First-principles data

Q: What does LDA give for La₂GeI₂ in #166 (remark: doubtful: it includes the strain energy of another functional's geometry)?
A: The formation energy from the elements is -1.45 eV per atom.

Task: estimate the AM05 result for an isolated sheet of HfPtZr₂Te₈.
Answer: formation energy from the elements -0.62 eV per atom

Q: What does PBEsol give for Cd₈S₄Te₃Se in #156 (remark: doubtful: it includes the strain energy of another functional's geometry)?
A: The formation energy from the elements is -0.48 eV per atom.

Q: What does vdW-DF give for TaV₂WCN₃ in #156 (remark: doubtful: it includes the strain energy of another functional's geometry)?
A: The formation energy from the elements is -0.78 eV per atom.